Computed values

r2SCAN predicts that Rh7Al3 [C2/m] has a plasma frequency of 3.50 eV, a rms Fermi velocity of 3.28 ×10⁵ m/s, a resistivity times mean free path of 14.4 ×10⁻¹⁶ Ω m², a lowest plasma frequency of 2.33 eV, a highest plasma frequency of 4.44 eV and a resistivity times mean free path along best axis of 9.34 ×10⁻¹⁶ Ω m². r2SCAN+rVV10 gives triclinic ZnHPO₄·H₂O [No. 2] a mean electron effective mass of 0.47 electron masses. r2SCAN gives cubic TiCoPtGa intermetallic [No. 216] an electrons per atom (filled shells, Ga 4s) of 1.2, a band centre from the Fermi level (filled shells, Ga 4s) of -7.95 eV, an electrons per atom (filled shells, Ga 4p) of 2.7 and a band centre from the Fermi level (filled shells, Ga 4p) of -4.11 eV. r2SCAN+U+rVV10 gives tetragonal mercury cobalt chloride (HgCoCl₄) [No. 112] a site moments (Co) of 2.59 μB and a site moments (Cl) of 0.05 μB. r2SCAN gives hexagonal silver sulfide (AgS) [No. 194] a states at the Fermi level of 0.31 per eV per atom. r2SCAN predicts that tetragonal CaScPt₂Ga intermetallic [No. 119] has a nearest neighbours (Pt–Pt) of 2.63 Å, a nearest neighbours (Pt–Ga) of 2.64 Å, a nearest neighbours (Sc–Pt) of 2.64 Å and a nearest neighbours (Ca–Pt) of 3.20 Å. r2SCAN+rVV10 gives monoclinic WTa₂SeS₅ [No. 8] a reflectance (450 nm) of 35 %, a reflectance (550 nm) of 27 %, a reflectance (633 nm) of 24 % and a reflectance (650 nm) of 24 %. r2SCAN predicts that tetragonal lanthanum palladium platinum silicide (La₂PdPt₃Si₄) [No. 115] has a permittivity at 633 nm (ε1) of -0.94 and a permittivity at 633 nm (ε2) of 12.